metallic rhodium (Rh) (Fm-3m, no. 225), complex of off-centre F_Rh with one O interstitial, 108-site supercell, 3.93 Å apart, sharing 1 host neighbour, F beside 1 Rh, O beside 4 Rh; r²SCAN; excess relaxation volume of the pair over the two separated defects combined -1.6 Å³; maximum host-atom displacement 0.60 Å; partial charge on fluorine from Bader analysis -0.69 e; closest F-Rh contact 2.08 Å; distance of the fluorine atom from its nominal lattice position 0.24 Å; partial charge on oxygen from Bader analysis -0.86 e
ruthenium metal (Ru) (P63/mmc, no. 194), substitutional Mn-Mn pair on Ru sites, 96-site supercell, 4.25 Å apart, on lattice sites 4.27 Å apart, sharing 3 host neighbours, parallel moments; r²SCAN; excess relaxation volume of the pair over the two separated defects combined -0.1 Å³; maximum host-atom displacement 0.01 Å; partial charge on manganese from Bader analysis 0.68 e; closest Mn-Ru contact 2.64 Å; distance of the manganese atom from its nominal lattice position 0.01 Å
molybdenum (Mo) (Im-3m, no. 229), substitutional Cu-Cl pair (both on Mo sites), 108-site supercell, 2.40 Å apart, on lattice sites 2.73 Å apart, sharing no host neighbours; r²SCAN; excess relaxation volume of the pair over the two separated defects combined 1.1 Å³; maximum host-atom displacement 0.07 Å; partial charge on copper from Bader analysis -0.30 e; closest Cu-Mo contact 2.52 Å; distance of the copper atom from its nominal lattice position 0.28 Å; partial charge on chlorine from Bader analysis -0.76 e
copper (Cu) (Fm-3m, no. 225), Rh_Cu + H_i defect complex, 108-site supercell, 4.00 Å apart, sharing 1 host neighbour, H beside 6 Cu; r²SCAN; excess relaxation volume of the pair over the two separated defects combined 0.1 Å³; maximum host-atom displacement 0.05 Å; partial charge on rhodium from Bader analysis -0.43 e; closest Rh-Cu contact 2.54 Å; distance of the rhodium atom from its nominal lattice position 0.01 Å; partial charge on hydrogen from Bader analysis -0.28 e
cobalt (Co) (Fm-3m, no. 225), Cu_Co + O_i defect complex, 108-site supercell, 2.00 Å apart, sharing 4 host neighbours, O beside 5 Co; r²SCAN; excess relaxation volume of the pair over the two separated defects combined 0.2 Å³; maximum host-atom displacement 0.20 Å; partial charge on copper from Bader analysis 0.04 e; closest Cu-Co contact 2.42 Å; distance of the copper atom from its nominal lattice position 0.17 Å; partial charge on oxygen from Bader analysis -1.16 e